First-principles data

r2SCAN run on cubic NpNi4Cd in No. 216 finished: calculated band gap after filling with hydrogen = 0.00 eV
r2SCAN run on hexagonal U3Rh2AuZn3 in No. 189, element: H finished: calculated band gap after filling with hydrogen = 0.00 eV
r2SCAN run on hexagonal UIrZn in No. 189, element: H finished: calculated band gap after filling with hydrogen = 0.00 eV